ωB97M-V//r2SCAN+rVV10 with a CCSD(T) cluster correction predicts that the reaction SnH3* → SnH* + H2(g) (elimination from an adsorbed fragment; the group's H leaves with one of its own H atoms) at two bonded surface atoms (Si-SnH3 and Si-H) on H/Si(110) surface, H-covered everywhere but the reaction site (cell cross-section 1.25 nm² parallel to the surface) (remark: not checked against measurements; a higher saddle may lie on the way; the surface rearranged as it relaxed) has an activation barrier of 1.52 eV and a reverse barrier (from the adsorbed products) of 1.04 eV.

ωB97M-V//ωB97X-D3(BJ) predicts that the unimolecular decomposition of SnF3I(g) to SnF2I(g) and F(g) (remark: not checked against measurements) has a bond dissociation energy at 0 K of 4.51 eV.

scalar-relativistic r2SCAN gives the Sn + Bi system (two neutral atoms in free space) (lowest electronic state found, positive when Bi carries the partial positive charge) a dipole moment (0.4 Å apart) of -1.39 D, a dipole moment (0.45 Å apart) of 1.13 D, a dipole moment (0.5 Å apart) of 3.28 D, a dipole moment (0.6 Å apart) of 0.91 D, a dipole moment (0.7 Å apart) of 0.26 D and a dipole moment (0.8 Å apart) of 1.27 D.

RPBE//rev-vdW-DF2 predicts that the reaction Co(iPr-amd)* → Co(CH3CH(CH2)NC(CH3)NCH(CH3)CH3)* + H* on Al/Co-terminated CoAl(110) (iPr-amd: N,N'-diisopropylacetamidinate) (remark: the program warned about an electronic state) has an activation barrier from the adsorbed reactant of 0.32 eV.

rev-vdW-DF2 predicts that decomposition of adsorbed MoN(CO) to adsorbed MoN and adsorbed CO on the Mo(110) surface (remark: this method missed its lab check; the saddle is mainly another motion than the bond's breaking; the top lies below the separated reactants or products) has an activation barrier from the adsorbed reactant of 0.52 eV.

HSE predicts that O-vacancy defect near the interface of an amorphous Al2O3 film on amorphous InGaZnO4 (2.4 Å into the amorphous InGaZnO4 from interface 1, total charge +2, reaction: H in the O vacancy + H on a nearby anion → the vacancy + H2) (remark: one path at one site in one model; the reactants have a lower arrangement; not checked against measurements) has a forward barrier of 1.09 eV and a reaction energy (final less initial state) of 0.83 eV.

PBE0-D3(BJ)//ωB97X-D3(BJ) predicts that electron-attachment-induced H2O loss from gas-phase NbF5(OH2) giving NbF5⁻ (remark: not checked against measurements) has a thermochemical threshold energy at 0 K of -1.07 eV.

DFT-LDA gives wurtzite AlN with B on 8.33% of the cation sites, with the dopants filling adjacent basal planes in turn (stress-free, Al44B4N48 cell) a static permittivity perpendicular to c (at fixed strain) of 8.62 and a static permittivity along c (at fixed strain) of 9.75.